Crystal  Space group  Case  Theory  Result
Sr3SSe2  P-3m1  at 1 GPa  r²SCAN  lattice constant a 4.351 Å; lattice constant c 10.66 Å; density 4.301 g/cm³; mean distance to the nearest neighbour 3.066 Å; shortest distance from S to its first shell of neighbours 3.033 Å; longest distance from S to its first shell of neighbours 3.033 Å
HfSn₂S₆  R3̄, #148  at 2 GPa  r2SCAN+D3(BJ)  lattice constant a 6.294 Å; lattice constant c 17.15 Å; density 5.149 g/cm³; mean distance to the nearest neighbour 2.553 Å
Sn2Si5C  Cmm2  -  r²SCAN  lattice constant a 7.620 Å; lattice constant b 7.766 Å; lattice constant c 5.516 Å; density 3.966 g/cm³; mean distance to the nearest neighbour 2.215 Å; mean distance from Si to its nearest neighbour 2.224 Å
Cu₂ZrTe₃  C2/m, #12  at 2 GPa  r²SCAN  lattice constant a 20.24 Å; lattice constant b 4.043 Å; lattice constant c 7.237 Å; density 6.816 g/cm³; mean distance to the nearest neighbour 2.609 Å; shortest distance from Zr to its first shell of neighbours 2.759 Å
PtSiS  Pca2₁, #29  -  r²SCAN  lattice constant a 5.798 Å; lattice constant b 5.886 Å; lattice constant c 5.746 Å; density 8.645 g/cm³; mean distance to the nearest neighbour 2.268 Å; mean distance from Si to its 4 nearest neighbours 2.339 Å
Be₂CuGaS₄  I4̄2m, #121  -  r²SCAN  lattice constant a 5.076 Å; lattice constant c 10.20 Å; density 3.532 g/cm³; mean distance to the nearest neighbour 2.170 Å
TiNb2N3  P63mc  -  r²SCAN  lattice constant a 3.179 Å; lattice constant c 17.47 Å; density 5.987 g/cm³; mean distance to the nearest neighbour 1.966 Å
MgZnSSe  Pmm2, #25  at 1 GPa  r²SCAN  lattice constant a 3.960 Å; lattice constant b 3.995 Å; lattice constant c 5.650 Å; density 3.729 g/cm³; mean distance to the nearest neighbour 2.399 Å; shortest distance from Se to its first shell of neighbours 2.441 Å
CdGaAlSSe₃  P1, #1  -2% biaxial strain in the (001) plane  HSE06  lattice constant a 5.638 Å; lattice constant b 5.684 Å; lattice constant c 6.742 Å; density 4.533 g/cm³; mean distance to the nearest neighbour 2.366 Å; shortest distance from Cd to its first shell of neighbours 2.547 Å
LaRh₂Zn₃  P6/mmm, #191  -  r²SCAN  lattice constant a 5.432 Å; lattice constant c 4.098 Å; density 8.576 g/cm³; mean distance to the nearest neighbour 2.673 Å; shortest distance from Rh to its first shell of neighbours 2.580 Å; longest distance from Rh to its first shell of neighbours 2.580 Å
Zn₂SiGeSe₆  R3, #146  -1.5% uniaxial strain along [0001]  r2SCAN+D3(BJ)  lattice constant a 6.371 Å; lattice constant c 18.40 Å; density 5.431 g/cm³; mean distance to the nearest neighbour 2.398 Å; shortest distance from Si to its first shell of neighbours 2.467 Å; longest distance from Si to its first shell of neighbours 2.474 Å
Pt₂AgAu₅  I4/mmm, #139  -  r²SCAN  lattice constant a 5.788 Å; lattice constant c 8.051 Å; density 18.26 g/cm³; mean distance to the nearest neighbour 2.870 Å; mean distance from Pt to its 12 nearest neighbours 2.878 Å